monoclinic U4PSe3 (P2/m) was studied in HSE, where its computed E_gap equals 0.00 eV.
trigonal SrCa(OH)2Cl2 (P3m1) was studied in HSE, where its computed E_gap equals 6.69 eV.
Within HSE, monoclinic C8H12N2O3 (P21) is found to have a computed E_gap of 6.84 eV.
Within HSE, cubic Fr2RbLuF6 (Fm-3m) is found to have a computed E_gap of 7.77 eV.
Within HSE, Pt5Te4 (P21/c) is found to have a computed E_gap of 0.00 eV.
rhombohedral NiSbO2 (R-3m) was studied in r2SCAN+U, where its computed E_gap equals 0.00 eV.
monoclinic Sc2Rh3O8 (C2/m) was studied in r²SCAN, where its computed E_gap equals 0.00 eV.
cubic Li3(NH3)12AsSe4 (I-43m) was studied in HSE, where its computed E_gap equals 3.05 eV.
monoclinic Cs5Rb2Au5 (C2/m) was studied in r²SCAN, where its computed E_gap equals 0.00 eV.
Within HSE, CoMn3O8 (R-3m) is found to have a computed E_gap of 2.65 eV.
trigonal MnPtI6 (P-31m) was studied in HSE, where its computed E_gap equals 1.55 eV.
Within HSE, Ca5MgTe6 (C2/m) is found to have a computed E_gap of 2.37 eV.